| Compound | Symmetry | System | Theory | Remark | Result |
|---|---|---|---|---|---|
| interstitial Tl in OSG (SiCOH) (a quarter of bridging linkages CH2) | - | in the +3 charge state, mean over the most stable site of each cell | r2SCAN | the glass is a bond-switching model | Q_B(Tl) 0.90 e; total magnetization 0 μB |
| an extra Tl atom in organosilicate glass (SiCOH) with two methyl groups to three Si | - | charge 0, mean over cells' lowest sites | r2SCAN | the glass is a bond-switching model | Q_B(Tl) 0.13 e; total magnetization 1 μB |
| cubic BN | No. 216 | Tl on B's site at the intrinsic stacking fault on (111), net charge 0 e | r2SCAN | - | thallium Bader net charge at the nearest site to the fault plane 1.38 e; shortest interatomic distance from Tl at the site adjacent to the fault plane (closest site) 1.945 Å; Bader charge of Tl far from the fault 1.35 e; shortest interatomic distance to Tl at a site far from the fault 1.955 Å; defect relaxation volume away from the fault, in the bulk-like region 18.1 Å3 |
| an extra Tl atom in hydrogenated amorphous silicon carbonitride (SiCN:H) with 39% H | - | charge +1, mean over cells | r2SCAN | the glass is a bond-switching model | Bader charge of Tl at the migration saddle point 0.79 e; transition-state total magnetic moment for migration 0 μB; shortest interatomic distance to Tl at the migration transition state 2.38 Å; strain energy of the glass at the transition state of migration 0.35 eV |
| cubic Si | No. 227 | Tl on Si's site at the intrinsic stacking fault on (111), net charge -1 e | r2SCAN (VASP) | - | thallium Bader net charge at the nearest site to the fault plane -0.3 e; minimum Tl–Si separation for the site nearest the fault plane 2.538 Å; off-center displacement of Tl at the site closest to the fault plane 0.03 Å; Bader charge of Tl far from the fault -0.3 e; minimum Tl–Si distance far from the fault plane 2.525 Å; Tl off-site displacement (far from the fault plane) 0.00 Å |